Calculated properties

Crystal & System & Theory & Remark & Result \\
\hline
sinoite (Si$_2$N$_2$O) & interstitial Mg diffusion, path: the lowest for long-range travel along one line, charge +2 & DFT-r2SCAN & not checked against measurements & migration barrier 0.62 eV; migration volume (positive if pressure raises the barrier) 10.4 Å³; slope of the migration barrier with tensile biaxial strain in the (001) plane -129 meV/%; slope of the migration barrier with tensile strain under uniaxial stress along [100] 28 meV/% \\
otherwise H-covered Si(001)-2×1, with its top two layers of Ge & reaction Cl* + H* → HCl(g) (recombinative desorption) at neighbouring atoms of two dimers in one row (Ge-Cl and Ge-H), 2.36 nm² cell & r2SCAN+rVV10 & the saddle may be that of another motion & Cl-H distance at the transition state (a bond that the reaction forms) 1.29 Å; Ge-H distance at the transition state (a bond that the reaction breaks) 4.01 Å; Ge-Cl distance at the transition state (a bond that the reaction breaks) 2.83 Å; lower bound on the transition state's imaginary frequency 159 cm-1 \\
bare Si(100), with buckled dimers (p(2×2)) & C atom (bonded to 3 H and Pt; C-Pt 2.10 Å) of intact adsorbed Pt(MeCp)Me3, coverage 0.85 per nm² & HSE06 ΔSCF on r2SCAN+rVV10 geometries & its lab check passed, but had no case like this; partly dissociated, with a bond stretched by over 18%; at best metastable, as a reacted form is lower; a charge-transfer final state, so the main line may lie higher & core-level C 1s binding energy (from the vacuum level of the adsorbate-free surface, calibrated to one measured line) 288.23 eV \\
cation-deficient wurtzite Ga$_{0.75}$Sc$_{0.25}$N with 4.17% of cation sites vacant to compensate O on 12.5% of anion sites & stress-free, one quasi-random Ga34Sc12N42O6 cell, single domain & r2SCAN+rVV10 & - & clamped-ion piezoelectric constant e33 -0.77 C/m²; internal-strain part of the piezoelectric constant e33 2.28 C/m²; clamped-ion elastic constant C33 366 GPa \\
the gas-phase reaction Ge(nPr)Cl3 → GeHCl3 + propene & - & transition-state theory on ωB97M-V//PBE0-D3(BJ) & not checked against measurements & log10 of the high-pressure rate constant in s⁻¹ (200 °C) -23.4; log10 of the high-pressure rate constant in s⁻¹ (300 °C) -17.0; log10 of the high-pressure rate constant in s⁻¹ (400 °C) -12.4 \\
gas-phase reaction NbF5 + H2O → NbF4(OH) + HF & - & r2SCAN-D4//PBE0-D3(BJ) & not checked against measurements & reaction enthalpy at 298 K 29.6 kJ/mol \\
an adatom of Mo on free-standing monolayer h-BN & - & r2SCAN+rVV10 + SOC & such values missed their lab check & transition level above valence band (+1/0) 0.98 eV; transition level relative to the vacuum level (+1/0) -5.06 eV \\
bare Ru(0001) & ordered monolayer of the amine C12H27N (R-NH2 → RNH2*, R = dodecyl), 3.97 molecules per nm², 1 per cell & r2SCAN+rVV10 on rev-vdW-DF2 geometries & not checked against measurements & reaction energy per molecule (from the uncoated surface and the gas, negative if favourable) -2.21 eV; work function of the uncoated surface 5.17 eV \\